DFT results

r2SCAN+U run on orthorhombic Mn2TcO4 in #74 finished: net magnetization = 1.0 μ_B/atom
DFT (r2SCAN) run on cubic EuTiF6 in #225 finished: formation energy per atom = -3.9 eV atom⁻¹
r2SCAN+rVV10 run on cubic distrontium germanide in #225 finished: volumetric mass density = 3.73 g cm⁻³, decomposition energy ΔE_d (compound minus competing phases) = 21 meV/atom, cohesive energy (E_coh) = 3.29 eV atom⁻¹
hybrid DFT (HSE06) run on double perovskite LiBa2ReO6 finished: calculated band gap = 3.2 eV